Calculated properties

Mn2AlGa (P4/mmm) / PET-OMat-S (machine-learned potential) / formation energy from the elements: -0.16 eV atom⁻¹
AgCu2SbS4 (I-42m) / HSE06 (remark: doubtful: it includes the strain energy of another functional's geometry) / formation energy from the elements: -0.26 eV atom⁻¹
TaMoN2 (Pmm2), Pmm2 atomic arrangement with 17% mixed pairs / BEEF-vdW (remark: doubtful: it includes the strain energy of another functional's geometry) / formation energy from the elements: -0.65 eV atom⁻¹
Rb4BeAsP (Cm) / r²SCAN / formation energy from the elements: -0.52 eV atom⁻¹
WPt2Co (Cmcm) / PBEsol / formation energy from the elements: -0.21 eV atom⁻¹
Cu3AsCl3 (Pm) / GAM / formation energy from the elements: -0.31 eV atom⁻¹
CsKWBr6 (F-43m) / HSE06 (remark: doubtful: it includes the strain energy of another functional's geometry) / formation energy from the elements: -1.10 eV atom⁻¹
Y6IrO12 (R-3) / N12 (remark: doubtful: it includes the strain energy of another functional's geometry) / formation energy from the elements: -2.95 eV atom⁻¹